First-principles data

Within WC, tetragonal ZrNbSn intermetallic in I4/mmm is found to have a D(E) averaged from about 0.2 eV below to about 0.2 eV above E$_F$ of 0.584 states/eV per atom. Within r2SCAN+SOC, V2Mo3 in R-3m is found to have a D(E) averaged from about 0.2 eV below to about 0.2 eV above E$_F$ of 0.583 states/eV per atom.